First-principles data

Calculations on neutral V_La in hexagonal lanthanum platinum arsenide LaPtAs in No. 194 (24-atom cell) with optB88-vdW yield a density of states N(E) averaged over approximately EF ± 0.4 eV of 0.445 states/eV per atom.
Calculations on trigonal PbCd2STe2 in No. 156 with DD-PBE0 yield a theoretical largest energy gap near the Fermi level of 1.554 eV and a theoretical E_gap (HOMO-LUMO) of 1.554 eV.
With r2SCAN+D3(BJ), we obtain for tetragonal yttrium scandium germanide Y2ScGe2 (1 0 1) in No. 127 (9.1 Å film) an electron work function of 3.2 eV.
Calculations on a neutral Au vacancy in Cs2AuAs in Cmcm (32-atom cell) with r2SCAN (remark: doubtful: the moment doesn't fit the electron count, so bands are partly filled on this k-mesh) yield a total magnetization of the cell of 0.756 Bohr magnetons and a highest spin moment of any atom of 0.133 Bohr magnetons.